amorphous In-Ga-Zn oxide (In:Ga:Zn = 2:1:1), O atom (bonded to 2 In and 2 Ga; 3.89 Å from the defect) at interstitial H (charge +1; as a hydroxyl; nearest metals In at 2.6 Å, Ga at 2.6 Å, In at 2.7 Å, Ga at 2.8 Å and In at 2.8 Å) / r²SCAN (remark: such values missed their lab check; a learned potential made the glass) / C_Q(¹⁷O) 2.04 MHz / quadrupole asymmetry parameter η 0.56
4H-CSi, complex formed by a vacant Si site and a P-on-Si substitution (Va_Si–P_Si), 4H polytype, charge -2, spin 1/2, on the hexagonal site of Si and the quasi-cubic site of Si, about C1 symmetry / r2SCAN on HSE06 geometries / total net spin on carbon atoms 0.97 electrons / total net spin on phosphorus atoms 0.00 electrons / total net spin on silicon atoms 0.03 electrons
bare Ir(111), C atom (bonded to F, and to 3 Ir of the surface) of intact adsorbed CF, coverage 0.98 per nm² / PBEsol ΔSCF on r2SCAN+rVV10 geometries (remark: its lab check passed, but had no case like this) / C 1s binding energy (referenced to the Fermi level, calibrated to one measured line) 285.87 eV
a-In–Ga–Zn–O with cation ratio In:Ga:Zn = 2:1:2, O atom (bonded to 1 In, 1 Ga and 1 Zn; 1.77 Å from the defect) at an O vacancy (charge +2; the missing O was bonded to 2 Ga and 1 Zn; nearest metals Zn at 2.1 Å, Ga at 2.3 Å, Ga at 2.8 Å, Zn at 3.1 Å and In at 3.1 Å) / r²SCAN (remark: such values missed their lab check; a learned potential made the glass) / C_Q(¹⁷O) 5.29 MHz / quadrupole asymmetry parameter η 0.50